{"formula": "CaBiS2Br", "sg": "C2/m", "case": "(100) surface, 13.2 Å film", "xc": "PET-MAD-S 1.6+D3(BJ) (machine-learned potential)", "specific surface energy [J m⁻²]": 0.49}
{"formula": "Sc2FeZnB", "sg": "C2/m", "xc": "DFT-r2SCAN", "mean density of states in a window of roughly ±0.4 eV centred on EF [states/eV per atom]": 0.622, "DOS spin polarization near EF [%]": -35.84, "largest local magnetic moment (spin contribution) [μ_B]": 1.618}